Simulation summary

a-InGaZnO (In:Ga:Zn = 1:3:6), Zn atom (with a share of the trapped electrons; neighbours O at 1.94, 1.98 and 1.99 Å; nearest metal Zn at 2.39 Å; 3.46 Å from the defect) at interstitial H (charge -1; as a hydroxyl; nearest metals Zn at 2.2 Å, Zn at 2.4 Å, Ga at 2.4 Å, Zn at 2.7 Å and Zn at 2.8 Å) by LAK on r²SCAN geometries (remark: such values missed their lab check; a learned potential made the glass; metals trap two of the electrons, and in HSE06 such forms are almost never as stable as charge +1; includes a lasting rearrangement of the glass; the sign means little, as η is near 1) → C_Q(⁶⁷Zn) 8.9 MHz, quadrupolar asymmetry parameter ηQ 0.79
reaction Co(EtCp)2* → Co(cyclo[C(CHCH3)CHCHCHCH])(EtCp)* + H* on Si-terminated CoSi2(111) precovered with 6.1 Co per nm², 1.49 nm² cell by r²SCAN+rVV10//rev-vdW-DF2 (remark: the same calculation in rev-vdW-DF2 missed its lab check on clean surfaces' barriers; may include the slab's own magnetism) → reaction barrier measured from the adsorbed reactant 0.46 eV, ETS − E(gas-phase reactant) -1.46 eV
divanadium nitride (P3̄1m), vacancy-assisted Hf migration, on V's site, paired with a vacancy of V by optB86b-vdW on r²SCAN geometries (remark: the same calculation in r2SCAN missed its lab check) → extrinsic diffusion activation energy (fixed vacancy concentration) 2.34 eV
amorphous In-Ga-O with In:Ga = 1:1, Ga atom (neighbours O at 1.84, 1.90 and 1.91 Å; nearest metal In at 3.06 Å; 2.83 Å from the defect) with the most spin in its sphere at an O vacancy holding one H (charge 0; as H on metal; the missing O was bonded to 1 In and 2 Ga; nearest metals Ga at 1.8 Å, In at 2.1 Å, Ga at 2.8 Å, In at 3.5 Å and Ga at 3.7 Å) by HSE06 on r²SCAN geometries (remark: a learned potential made the glass; it may ionize in a larger cell; this form is never the stable one in HSE06) → s-channel spin population in the atom's projector augmented-wave sphere 0.186 electrons, p spin population ρp inside the atom's PAW sphere 0.131 electrons, on-site d spin population (PAW sphere) 0.000 electrons
PH₃ on clean Ge(111)-(2×2) with adatoms and rest atoms, coverage 0.60 per nm², intact by r²SCAN+rVV10 (remark: this method missed its lab check) → adsorption energy (negative if bound) -0.34 eV
3C-carborundum, Cr substitutional on C (CrC), charge +2, 2 unpaired electrons, Cr relaxed off the site, like an interstitial beside a vacancy, no free-carrier scattering by HSE06 (partly with r²SCAN force constants) + T-matrix and Boltzmann transport (remark: the same calculation in r2SCAN missed its lab check on dopants that give free carriers; the defect's scattering is probably a little low; leaves out scattering by the defect's spin or reorientation; may not be converged in the phonon mesh; rough, as it's largely extrapolated to long waves; from a small supercell, whose images affect the defect strongly; the force constants are rough) → lattice thermal conductivity κL (300 K, 1e21 defects/cm³) 54.9 W/(m K)
free-standing (111)-cut slab of CaF₂-type CeO₂ (Fm-3m) containing 6 cation planes, 1×2 cell, bare, doped with 2 Gd for Ce and 1 O vacancy per 102 Å² cell, dopants in the outermost cation layer by LDA on r²SCAN+rVV10 geometries (remark: not checked against measurements) → solution energy (taking up bixbyite Gd2O3 and giving off fluorite CeO2) 0.129 eV per Gd, doping-induced change in the vacuum level difference (dopant-side surface minus opposite surface) -0.30 eV
zinc monoxide, Cr substitutional on Zn (CrZn), charge +1, 3 unpaired electrons by PBEsol (remark: the force constants are rough; sensitive to a small gap between the defect's levels) → Cr–O bond-stretching force constant (2 nearest O neighbours) 12.0 eV/Å², radial force constant per pair for the 3rd to 4th shortest Cr–O distances 8.9 eV/Å²
β-gallium sesquioxide, Hg substitutional on Ga (HgGa), charge 0, spin 1/2, on the Ga site with 6 O at a mean 2.00 Å, about C1 symmetry, nucleus: Ga with 6 O at 1.94 to 2.04 Å, 3.13 Å from the atom with the most spin by HSE06 → ⁶⁹Ga quadrupole coupling constant -6.69 MHz, electric field gradient asymmetry parameter 0.58, net spin within the atom's Voronoi cell -0.001 electrons, net s-electron spin within the atom's projector augmented-wave sphere -0.001 electrons, p contribution to the site's PAW-sphere spin magnetisation -0.002 electrons, integrated d spin density inside the atomic PAW sphere 0.001 electrons
zinc-blende InP (F-43m), Be on In's site next to a vacancy of P, charge 0, atom: Be with 3 P at 2.14 Å, part of the defect by r²SCAN ΔSCF (remark: such values missed their lab check, which had only other elements; one k-point can split like atoms by about 0.3 eV; functionals differ on Be's initial-state shifts) → Be 1s initial-state CLS vs. Be_In (q = -1) 0.40 eV, final-state component of the Be 1s CLS (vs. Be_In with q = -1) 0.18 eV
added Cu atom in a-Ti₃₇Al₂₇C₃₆, relaxed from the largest voids, mean over sites by PBEsol on r²SCAN geometries (remark: the same calculation in r2SCAN missed its lab check; a learned potential made the glass; an estimate, as the glass settled further at some sites; other atoms move most in some hops; single hops understate the barrier to diffusion) → E_sol(TS) of the lowest-barrier hop, ref. bulk Cu 0.94 eV
the gas-phase abstraction SiF4 + GeH3 → SiF3 + GeH3F by PBE0-D3(BJ)//ωB97X-D3(BJ) → enthalpy of reaction at 298 K 143.0 kJ mol⁻¹